Crystal	Space group	Functional	Result
intermetallic NbMnBe	No. 63	r²SCAN	ρ 6.70 g/cc; E_hull (compound itself excluded from the hull) 11 meV/atom; cohesive energy per atom 4.61 eV atom⁻¹; DOS at the Fermi level 0.61 per eV per atom
Sr2LuAlO5	Ima2	r²SCAN	ρ 5.80 g/cc; E_hull (compound itself excluded from the hull) 44 meV/atom; cohesive energy per atom 6.20 eV atom⁻¹